First-principles data

compound; space group; functional; result
Rb2TlFeO4; I-4; hybrid DFT (HSE06); "maximum magnitude of the atomic-sphere moment μ(Fe) 3.79 Bohr magnetons; maximum magnitude of the atomic-sphere moment μ(O) 0.13 Bohr magnetons"
monoclinic CaCoAsO4F; C2/c; r²SCAN+U; "Néel temperature 22 K; T_MFA 35 K; Curie-Weiss temperature θCW -34 K; spin-wave bandwidth 6.1 meV; spin-wave velocity along the fastest direction 2.8 km s⁻¹; lowest spin-wave speed c_min 1.9 km s⁻¹"
Y8CuGe5; I-4; DFT (r2SCAN); V/N 24.5 Å³/atom
trigonal IrLiRbCl6; P312; r²SCAN+rVV10; "electron density-of-states effective mass 7.4 m_0; effective DOS Nc (T = 300 K) 5.1e+20 cm^-3; energy difference from the first conduction band to the next with the same spin 2.35 eV; spin splitting between the conduction band edges 2.32 eV; mh 5.0 m_0; hole DOS effective mass 3.3 m_0"
wurtz-kesterite FeAg2SiS4; -; r²SCAN shifted to the HSE06 gap; "refractive index along the b axis at 589 nm 2.38; index of refraction along a at a wavelength of 589 nm 2.41; refractive index at 589 nm normal to the ab plane 2.43"
monoclinic InBaF5; P21/c; DFT (r2SCAN); B0 47 GPa
ScMgRu; Cmcm; DFT (r2SCAN); "real part of the dielectric function at 633 nm 1.4; imaginary dielectric function ε2(633 nm) 18"
CaLa3; P4/mmm; DFT (r2SCAN); "nearest-neighbour La–La distance 3.72 Å; nearest-neighbour Ca–Ca distance 3.77 Å"
triclinic C24H27NO6; P1; r²SCAN+rVV10; B0 13 GPa
Hf2Rh3Zn2; C2/m; DFT (r2SCAN); "imaginary part of the interband dielectric function at 0.5 eV 22; imaginary part of the interband dielectric function at 0.75 eV 31; imaginary part of the interband dielectric function at 1 eV 27; imaginary part of the interband dielectric function at 1.25 eV 27; imaginary part of the interband dielectric function at 1.5 eV 23; imaginary part of the interband dielectric function at 2 eV 20"
monoclinic BiFeSc4; C2/c; DFT (r2SCAN); "saturation magnetisation μ_0M_s 0.071 T; spin polarization at the Fermi level -17 %"
triclinic Ba7AgB6O18; P-1; DFT (r2SCAN); "E_above_hull 13 meV/atom; cohesive energy Ec 6.01 eV atom⁻¹; density ρ 4.92 g cm⁻³"
tetragonal Pt9TiSc2; P4/mmm; DFT (r2SCAN); "intraband plasma frequency 3.88 eV; square root of the mean-square Fermi velocity 4.02 ×10⁵ m/s; resistivity–mean free path product (ρλ) 15.2 ×10⁻¹⁶ Ω m²; smallest intraband plasma frequency 3.70 eV; largest principal plasma frequency 3.97 eV; resistivity × MFP along the best axis 14.6 ×10⁻¹⁶ Ω m²"
orthorhombic Pu2CoCuO8; Cmmm; r²SCAN+U; formation energy -2.18 eV atom⁻¹
LaPd4In2Al; R-3m; DFT (r2SCAN); "La 5d PDOS at EF (states/eV/La atom) 0.92; La 4f PDOS at EF (states/eV/La atom) 0.079; Pd 4d PDOS at EF (states/eV/Pd atom) 0.22; In 5s PDOS at EF (states/eV/In atom) 0.070; In 5p PDOS at EF (states/eV/In atom) 0.51; Al 3p PDOS at EF (states/eV/Al atom) 0.30"
rhombohedral Nb2TiSe4S2; R3m; r²SCAN+rVV10; "Ti 3d orbital occupancy per atom 2.6; occupied Ti 3d band centre relative to EF -3.08 eV; Nb 4d orbital occupancy per atom 4.1; Se 4p orbital occupancy per atom 4.3; occupied Se 4p band centre relative to EF -2.93 eV; S 3p orbital occupancy per atom 4.5"